Calculated properties

cubic ThN(100) on a hexagonal Ru(10-11) substrate by r2SCAN+rVV10 -> work of separation 3.20 J/m², shortest distance across 2.51 Å, contact potential -2.66 eV
orthorhombic Sb2Se3(100) on a cubic SrTiO3(100) substrate by r2SCAN+rVV10 -> work of separation 0.392 J/m², shortest distance across 2.68 Å, interface dipole -0.279 eV